Computed values

At the HSE06 level, an O dangling bond with one Si back-bond near the SiO₂/Si(110) interface (model 2) (a-SiO₂, 3.6 Å from interface 2, EF at Si VBM, chemical potential from the H₂ molecule) (remark: one site in one model; not checked against measurements) shows a formation energy starting from the H-saturated site, charge state q = -1 of 2.90 eV.